First-principles data

- silicon (111) capped with CH<sub>3</sub>, one group per top silicon atom, one impact of a neutral 25 eV Ar atom, incident along the normal, on a line that passes 1.03 Å from H 2.3 Å above the top and 1.30 Å from H 2.3 Å above the top, slab at 0 K, at the moment of the greatest force on the projectile: PBEsol on r2SCAN geometries (remark: not checked against measurements; one trajectory, not a mean) potential energy (relative to the slab at rest and the projectile far away) 14.76 eV